Simulation summary

Compound & Symmetry & Method & Remark & Direct absorption edge (α = 1 μm⁻¹) [eV] & Computed absorption onset relative to the band gap [eV] & Direct absorption edge (α = 10 μm⁻¹) [eV] & Linear absorption coefficient (direct transitions, 589 nm) [per μm] & Photovoltaic efficiency limit of a 0.5 μm film from direct optical transitions [%] \\
\hline
CdAlCl4 & P-1 & r2SCAN+rVV10 shifted to the HSE06 gap & - & 4.14 & 0.29 & 4.18 & 0.00 & 0.0 \\
PbCoHBP2O9 & P-1 & r2SCAN+U shifted to the HSE06 gap & - & 5.67 & 0.71 & 6.61 & 0.00 & 0.0 \\
Pb3MnCl8 & C222 & r2SCAN+U+rVV10 shifted to the HSE06 gap & - & 3.64 & 0.08 & 3.98 & 0.00 & 0.7 \\
Cs2Rb2V2O7 & C2/m & r2SCAN shifted to the HSE06 gap & - & 5.24 & 0.12 & 5.29 & 0.00 & 0.0 \\
K2AgF4 & P21/c & r2SCAN shifted to the HSE06 gap & - & 3.54 & 0.54 & 5.12 & 0.00 & 0.9 \\
FrBeCl3 & C2/m & r2SCAN+rVV10 shifted to the HSE06 gap & - & 7.16 & 0.20 & 7.75 & 0.00 & 0.0 \\
CsRb2I3 & P-3m1 & r2SCAN+rVV10 shifted to the HSE06 gap & - & 4.95 & 0.02 & 5.59 & 0.00 & 0.0 \\
CaPtNpO6 & P-31c & r2SCAN shifted to the HSE06 gap & - & 3.16 & 0.16 & 3.57 & 0.00 & 3.0 \\
Cs3RbK4Cl8 & R-3m & r2SCAN+rVV10 shifted to the HSE06 gap & - & 6.36 & 0.04 & 7.02 & 0.00 & 0.0 \\
SrGe2F11 & Ima2 & r2SCAN shifted to the HSE06 gap & - & 3.22 & 0.48 & 3.34 & 0.00 & 3.6 \\
C12H18BBrN3P & P-1 & r2SCAN+rVV10 shifted to the HSE06 gap & - & 4.34 & 0.02 & 4.34 & 0.00 & 0.0 \\
Sr3CaN2Cl2 & Cm & r2SCAN shifted to the HSE06 gap & - & 3.07 & 0.05 & 3.72 & 0.00 & 3.8 \\
C15H13ClO5 & P-1 & r2SCAN+rVV10 shifted to the HSE06 gap & - & 3.25 & 0.04 & 3.32 & 0.00 & 2.3 \\
perovskite CdTiO3 & Pnma & r2SCAN shifted to the HSE06 gap & - & 3.94 & 0.21 & 4.08 & 0.00 & 0.1 \\
RbAcCoO4 & P2_1/m & r2SCAN+U shifted to the HSE06 gap & - & 3.18 & 0.03 & 3.63 & 0.00 & 2.8 \\
SrHF & P4/nmm & r2SCAN shifted to the HSE06 gap & - & 4.91 & 0.92 & 5.30 & 0.00 & 0.0 \\
MgSO3 & P2_1/c & r2SCAN shifted to the HSE06 gap & - & 6.49 & 0.04 & 6.82 & 0.00 & 0.0 \\
RbKTcBr6 & P-31c & r2SCAN+rVV10 shifted to the HSE06 gap & - & 2.87 & 0.01 & 2.93 & 0.00 & 6.2 \\
C2H7NS & Cc & r2SCAN+rVV10 shifted to the HSE06 gap & - & 5.17 & 0.31 & 5.75 & 0.00 & 0.0 \\
HfZrO4 & P2_1/c & r2SCAN shifted to the HSE06 gap & - & 5.95 & 0.58 & 6.25 & 0.00 & 0.0 \\
Lu3SCl7 & P3m1 & r2SCAN+rVV10 shifted to the HSE06 gap & - & 5.14 & 0.18 & 5.34 & 0.00 & 0.0 \\
Na5LuW4O16 & I41/a & r2SCAN shifted to the HSE06 gap & - & 6.21 & 0.11 & 6.35 & 0.00 & 0.0 \\
NdAl3Br12 & P3121 & r2SCAN+rVV10 shifted to the HSE06 gap & 4f levels left out & 4.64 & 0.01 & 5.60 & 0.00 & 0.0 \\
C4H4O3N2 & P-1 & r2SCAN+rVV10 shifted to the HSE06 gap & - & 3.76 & 0.11 & 3.77 & 0.00 & 0.4 \\